- Al₃Sc₂YN₆ in P2/m: PBE (remark: doubtful: the cell and its end members may not have kept one structure) energy of mixing from YSc5N6 and YAl5N6 in the P2/m structure 146.2 meV/atom